r²SCAN run on hexagonal NiSc6Te2 [No. 189] finished: net spin moment (with spin-orbit coupling) = 0.93 μB per formula unit
r²SCAN+U run on tetragonal K4O12Pu3Tl [No. 87] finished: net spin moment (with spin-orbit coupling) = 4.69 μB per formula unit
r²SCAN run on tetragonal Fe3IrSi4Y4 [No. 115] finished: net spin moment (with spin-orbit coupling) = 0.71 μB per formula unit
r²SCAN+U run on cubic CaCu4O24Re3Sr8 [No. 221] finished: net spin moment (with spin-orbit coupling) = 1.00 μB per formula unit
r²SCAN+U run on orthorhombic Cr3O24Ta8 [No. 44] finished: net spin moment (with spin-orbit coupling) = 9.97 μB per formula unit
r²SCAN+U run on Sr4Fe3WO12 [P4/mmm] finished: net spin moment (with spin-orbit coupling) = 4.00 μB per formula unit
r²SCAN+rVV10 run on orthorhombic BiCSbY4 [No. 63] finished: net spin moment (with spin-orbit coupling) = 1.00 μB per formula unit
r²SCAN run on monoclinic AlNi4Pt [No. 12] finished: net spin moment (with spin-orbit coupling) = 2.31 μB per formula unit
r²SCAN run on orthorhombic Au3ScZr2 [No. 65] finished: net spin moment (with spin-orbit coupling) = 1.26 μB per formula unit
r²SCAN run on monoclinic Sn3TaTi6 [No. 11] finished: net spin moment (with spin-orbit coupling) = 0.58 μB per formula unit
r²SCAN run on orthorhombic BaNi2Sn [No. 59] finished: net spin moment (with spin-orbit coupling) = 0.19 μB per formula unit
r²SCAN run on Ni12AgSb3 [P4/mmm] finished: net spin moment (with spin-orbit coupling) = 1.36 μB per formula unit